Simulation summary

RPA, on RPBE's structures run on (1 1 2)-oriented AlNi5P surface in No. 123, sites: 1 finished: RPA adsorption energy of C = 1.73 eV, RPA adsorption energy of O = -0.50 eV, E_ads(C) − E_ads(O) (RPA) = 2.23 eV
RPA, on RPBE's structures run on (0 0 1)-oriented orthorhombic SnPd surface, sites: 1 finished: RPA adsorption energy of C = 4.04 eV